| crystal | system | theory | remark | net growth per cycle (GPC) of Ni at 200 °C [atoms/nm²] | net growth per cycle (GPC) of Si at 200 °C [atoms/nm²] | net growth per cycle (GPC) of Si at 300 °C [atoms/nm²] |
|---|---|---|---|---|---|---|
| thermal atomic layer deposition of NiSi on Ni/Si-terminated NiSi(111), first dose [Ni(iPr-amd)2], second dose SiH2I2 | doses: 10 Pa for 2 s then 100 Pa for 10 s, with 5 s purges, iPr-amd: N,N'-diisopropylacetamidinate | a mean-field microkinetic model on optB88-vdW//rev-vdW-DF2 (worse than guessing on published processes) | this model missed its lab check; growth from the precursor alone may be false; the precursor already loosens a ligand as it lands; the model has no sink for the precursor's carbon, so any that stays limits growth; some by-products' volatility is assumed; no growth of NiSi, with solid C favoured; that may be false, as this functional puts deposition too far uphill | 0.0085 | 0.0087 | 0.035 |